Calculations on tetragonal NaBa2PtO6 in P4/mmm with vdW-DF-cx yield a density of states within about 0.2 eV of the Fermi level of 1.228 states/eV per atom.
With HSE, we obtain for orthorhombic NbWRu2Co2 in Imm2 a density of states within about 0.2 eV of the Fermi level of 0.515 states/eV per atom, a spin polarisation near the Fermi level of 1.06 % and a largest spin moment on one atom of 2.160 μB.
With HSE03, we obtain for Zr2Ir2InAl in P-6m2 a density of states within about 0.2 eV of the Fermi level of 0.447 states/eV per atom.
Calculations on tetragonal Hf5Au3 in P4/mmm with HSE yield a density of states within about 0.2 eV of the Fermi level of 0.537 states/eV per atom.